DFT results

- reaction Zr(CH3O)(MeCp)2(CH3)* + H* → Zr(CH3O)(MeCp)2* + CH4* on Al-terminated D023-ZrAl3(110): harmonic transition-state theory on optB88-vdW//rev-vdW-DF2 (remark: the same calculation in rev-vdW-DF2 missed its lab check on barriers) log10 of the forward rate constant in s⁻¹ (200 °C, per site at unit coverages) 3.8, log10 of the forward rate constant in s⁻¹ (300 °C, per site at unit coverages) 5.2, log10 of the forward rate constant in s⁻¹ (400 °C, per site at unit coverages) 6.2, log10 of the backward rate constant in s⁻¹ (300 °C, per site at unit coverages) -4.6
- Rh(Me-amd)(CO)2(ads) → Rh(CH3NC(CH3)NCH2)(CO)2(ads) + H(ads) on the Rh(111) surface precovered with 10.2 O atoms per nm², 1.57 nm² cell, Me-amd: N,N'-dimethylacetamidinate: harmonic transition-state theory on optB88-vdW//rev-vdW-DF2 (remark: the same calculation in rev-vdW-DF2 missed its lab check on clean surfaces' barriers; may be too fast, as any rise to the separated fragments isn't counted) log10 of the forward rate constant in s⁻¹ (200 °C) 8.2, log10 of the forward rate constant in s⁻¹ (300 °C) 9.3, log10 of the forward rate constant in s⁻¹ (400 °C) 10.1
- step Ir(1,5-COD)(Cp)* + O* ⟶ Ir(cyclo[CCH2CH2CHCHCH2CH2CH])(Cp)* + OH* on the (211) surface of Ir, cod: 1,5-cyclooctadiene: harmonic transition-state theory on optB88-vdW//rev-vdW-DF2 (remark: the same calculation in rev-vdW-DF2 missed its lab check on barriers; an adsorbate's ring lies on the surface, and has nearly left its metal; the barrier may be far too high, as the path may not begin at the reactant's lowest pose) log10 of the forward rate constant in s⁻¹ (200 °C, per site at unit coverages) -11.5, log10 of the forward rate constant in s⁻¹ (300 °C, per site at unit coverages) -7.2, log10 of the forward rate constant in s⁻¹ (400 °C, per site at unit coverages) -4.2
- reaction Al(N(CH3)2)3* → Al(N(CH3)2)2* + N(CH3)2* on Al-terminated RuAl(100) precovered with 5.0 Cl per nm², 1.61 nm² cell: harmonic transition-state theory on RPBE//rev-vdW-DF2 (remark: the layer rearranges into a higher form than its reference, and a lower one may exist; may be too fast, as any rise to the separated fragments isn't counted) log10 of the forward rate constant in s⁻¹ (200 °C) -6.0, log10 of the forward rate constant in s⁻¹ (300 °C) -2.7, log10 of the forward rate constant in s⁻¹ (400 °C) -0.4
- *Al(C2H5)2Cl → *Al(C2H5)2 + *Cl on NiAl(100) (Al-terminated): harmonic transition-state theory on optB88-vdW//rev-vdW-DF2 (remark: the same calculation in rev-vdW-DF2 missed its lab check on barriers) log10 of the forward rate constant in s⁻¹ (200 °C) 11.2, log10 of the forward rate constant in s⁻¹ (300 °C) 11.4, log10 of the forward rate constant in s⁻¹ (400 °C) 11.6, log10 of the backward rate constant in s⁻¹ (300 °C, per site at unit coverages) 9.2, log10 of the reaction probability per collision from the gas (300 °C) 0.0
- reaction MoH2Cp2* + H* → MoH2(Cp)* + CpH* on Mo(110) precovered with 11.4 H per nm², 1.75 nm² cell: harmonic transition-state theory on optB88-vdW//rev-vdW-DF2 (remark: the same calculation in rev-vdW-DF2 missed its lab check on clean surfaces' barriers; an adsorbate's ring lies on the surface, and has nearly left its metal; an adsorbed state may be short-lived; the barrier may be far too high, as the path may not begin at the reactant's lowest pose; the barrier may be too low, as DFT didn't follow the whole path; DFT didn't follow the whole path; may be too fast, as any rise to the separated fragments isn't counted) log10 of the forward rate constant in s⁻¹ (200 °C, per site at unit coverages) -6.9, log10 of the forward rate constant in s⁻¹ (300 °C, per site at unit coverages) -3.3, log10 of the forward rate constant in s⁻¹ (400 °C, per site at unit coverages) -0.8
- reaction Ru(C6H6)(chd)* → Ru(C6H6)* + chd* on Ru(10-15) precovered with 5.9 CO per nm², 1.69 nm² cell, chd: 1,3-cyclohexadiene: harmonic transition-state theory on optB88-vdW//rev-vdW-DF2 (remark: the same calculation in rev-vdW-DF2 missed its lab check on clean surfaces' barriers; an adsorbate's ring lies on the surface, and has nearly left its metal; the barrier may be too high, as the path starts above the reactants' lowest state; DFT didn't follow the whole path; may be too fast, as any rise to the separated fragments isn't counted) log10 of the forward rate constant in s⁻¹ (200 °C) -7.2, log10 of the forward rate constant in s⁻¹ (300 °C) -3.6, log10 of the forward rate constant in s⁻¹ (400 °C) -1.1
- adsorbed CH3N(CH3)CH2C(CH3)O → adsorbed CH3N(CH3)CHC(CH3)O + adsorbed H on η2-CuAl(001) with Al/Cu termination, lattice axes labelled so that b < c < a: harmonic transition-state theory on r2SCAN+rVV10//rev-vdW-DF2 (remark: the same calculation in rev-vdW-DF2 missed its lab check on barriers; a much lower path may exist) log10 of the forward rate constant in s⁻¹ (200 °C) 2.3, log10 of the forward rate constant in s⁻¹ (300 °C) 4.4, log10 of the forward rate constant in s⁻¹ (400 °C) 5.9, log10 of the backward rate constant in s⁻¹ (300 °C, per site at unit coverages) 4.5, log10 of the reaction probability per collision from the gas (300 °C) 0.0
- the reaction AlI3* → AlI2* + I* on Al-terminated Al3Ta(110) precovered with 3.6 N(CH3)2 per nm², 1.4 nm² cell: harmonic transition-state theory on optB88-vdW//rev-vdW-DF2 (remark: the same calculation in rev-vdW-DF2 missed its lab check on clean surfaces' barriers; the layer rearranges into a higher form than its reference, and a lower one may exist; it may split as it lands; no saddle, and the path may rise further; may be too fast, as any rise to the separated fragments isn't counted) log10 of the forward rate constant in s⁻¹ (200 °C) 3.0, log10 of the forward rate constant in s⁻¹ (300 °C) 4.6, log10 of the forward rate constant in s⁻¹ (400 °C) 5.8
- the reaction CH3N(CH)CH2CH2N(CH3)CH3* → CH3N(CH3)CH2CH2NCH3* + CH* on Al-terminated Ni2Al3(10-11): harmonic transition-state theory on optB88-vdW//rev-vdW-DF2 (remark: the same calculation in rev-vdW-DF2 missed its lab check on barriers) log10 of the forward rate constant in s⁻¹ (200 °C) 5.8, log10 of the forward rate constant in s⁻¹ (300 °C) 7.2, log10 of the forward rate constant in s⁻¹ (400 °C) 8.1, log10 of the backward rate constant in s⁻¹ (300 °C, per site at unit coverages) -8.9
- Hf(NH3)Cl3* → HfCl3* + NH3* on Hf/N-terminated HfN(100): harmonic transition-state theory on rev-vdW-DF2 (remark: this method missed its lab check on barriers) log10 of the forward rate constant in s⁻¹ (200 °C) 6.3, log10 of the forward rate constant in s⁻¹ (300 °C) 7.4, log10 of the forward rate constant in s⁻¹ (400 °C) 8.1, log10 of the backward rate constant in s⁻¹ (300 °C, per site at unit coverages) 8.7
- CH2CC* → CH2* + C2* on Si/Ti-terminated Ti5Si3(0001): harmonic transition-state theory on r2SCAN+rVV10//rev-vdW-DF2 (remark: the same calculation in rev-vdW-DF2 missed its lab check on barriers; run without spin, with rev-vdW-DF2's change with spin added; the program warned about an electronic state) log10 of the forward rate constant in s⁻¹ (200 °C) 2.1, log10 of the forward rate constant in s⁻¹ (300 °C) 4.0, log10 of the forward rate constant in s⁻¹ (400 °C) 5.3
- reaction AlCl3* → AlCl2* + Cl* on Al-terminated γ-TiAl(110) precovered with 6.6 I per nm², 1.37 nm² cell: harmonic transition-state theory on rev-vdW-DF2 (remark: this method missed its lab check on clean surfaces' barriers; the surface itself rearranges; the barrier may be far too high, as the path may not begin at the reactant's lowest pose; may include a further rebuilding of the surface; may be too fast, as any rise to the separated fragments isn't counted) log10 of the forward rate constant in s⁻¹ (200 °C) 2.4, log10 of the forward rate constant in s⁻¹ (300 °C) 4.0, log10 of the forward rate constant in s⁻¹ (400 °C) 5.2
- forward step Co(Me-amd)* → Co* + Me-amd* over Co/Si-terminated CoSi2(110), Me-amd: N,N'-dimethylacetamidinate: harmonic transition-state theory on rev-vdW-DF2 (remark: this method missed its lab check on barriers) log10 of the forward rate constant in s⁻¹ (200 °C) 7.7, log10 of the forward rate constant in s⁻¹ (300 °C) 8.6, log10 of the forward rate constant in s⁻¹ (400 °C) 9.2, log10 of the backward rate constant in s⁻¹ (300 °C, per site at unit coverages) 4.5
- SiCl3I(ads) → SiCl2I(ads) + Cl(ads) on tetragonal MoSi2(110) (Mo/Si termination): harmonic transition-state theory on optB88-vdW//rev-vdW-DF2 (remark: the same calculation in rev-vdW-DF2 missed its lab check on barriers; the barrier may be too low, as DFT didn't follow the whole path) log10 of the forward rate constant in s⁻¹ (200 °C) 9.1, log10 of the forward rate constant in s⁻¹ (300 °C) 9.7, log10 of the forward rate constant in s⁻¹ (400 °C) 10.1, log10 of the backward rate constant in s⁻¹ (300 °C, per site at unit coverages) 4.1, log10 of the reaction probability per collision from the gas (300 °C) 0.0
- Si3H8* → SiH3SiH2SiH2* + H* step on Ni/Si-terminated NiSi(111) carrying 0.6 preadsorbed 1,4-diisopropyl-1,4-diazabutadiene (iPr-dad) ligands per nm², 1.54 nm² cell, iPr-dad: 1,4-diisopropyl-1,4-diazabutadiene: harmonic transition-state theory on r2SCAN+rVV10//rev-vdW-DF2 (remark: the same calculation in rev-vdW-DF2 missed its lab check on clean surfaces' barriers; an adsorbed state may be short-lived; getting through the layer probably has a higher barrier; no saddle, as the path falls straight to the products) log10 of the forward rate constant in s⁻¹ (200 °C) 13.0, log10 of the forward rate constant in s⁻¹ (300 °C) 13.1, log10 of the forward rate constant in s⁻¹ (400 °C) 13.1